silica (space group #82), germanium atom occupying a silicon lattice site, 1 in 12
functional: DFT (LDA)
remark: doubtful: it includes the strain energy of another functional's geometry
substitution energy: 4.0 eV

Mg₃Sn, (0001) slab, about 10 Å thick, with In for the outermost Mg
functional: DFT (LDA)
work function: 4.2 eV

iron, (111) slab, about 8 Å thick, with Mn for the outermost Fe
functional: DFT-PBEsol
remark: doubtful
work function: 5.3 eV

BaTeS2 (space group P-421m)
functional: DFT-PBE
elastic Debye temperature: 236.3 K

Al₃InP₂As₂ (space group #6)
functional: GFN1-xTB (tight binding)
bulk modulus: 65 GPa

HfSnS₂Se₂ (space group #10)
functional: r²SCAN+rVV10
shear modulus (Hill average): 19.95 GPa
Young's modulus (Hill average): 50.01 GPa
Poisson's ratio (Hill average): 0.253

TaMo₂ReS₈ (space group #25), neutral antisite tantalum on the molybdenum sublattice (site 2 of 2), 24-atom cell, from the pure elements
functional: MACE-MPA-0+D3(BJ) (machine-learned potential)
defect formation energy: -0.6 eV

(112̄0)-oriented Cd₂PI surface (space group #156), 4.3 Å film
functional: DFT-PBEsol
ionization potential: 5.7 eV

Ca₂CrMoO₈ (space group #119)
functional: MACE-MPA-0 (machine-learned potential)
volume: 15 Å³ per atom

titanium monosilicide (space group #65)
functional: DFT (r2SCAN)
density of states within about 0.2 eV of the Fermi level: 0.511 states/eV per atom

(100)-oriented MnP-type iridium monosilicide surface, 11.1 Å film
functional: DFT-PBEsol
surface energy: 2.9 J/m²

CoNi₃ (space group #139), neutral antisite nickel on the cobalt sublattice, 32-atom cell
functional: DFT-PBEsol
mean outward shift of the defect site's first shell of neighbours: 0.006 Å
largest shift of a host atom: 0.009 Å

GaInO₃ (space group #148)
functional: SevenNet-0+D3(BJ) (machine-learned potential)
energy of formation: -1.8 eV per atom

AuSbTe2 (space group R3m), Co substituting for Au, 1 in 7
functional: DFT-PBEsol
density of states within about 0.4 eV of the Fermi level: 0.576 states/eV per atom

(110)-oriented Ge₂N₂O surface (space group #44), 11.8 Å film
functional: PBE+rVV10L
ionization potential: 6.8 eV

(112̄0)-oriented Y₃Si₂I surface (space group #164), 4.1 Å film
functional: DFT-PBEsol
mean distance to the nearest neighbour: 2.741 Å
distance between the film's outermost nuclei: 2.283 Å
shortest distance between two atoms: 2.639 Å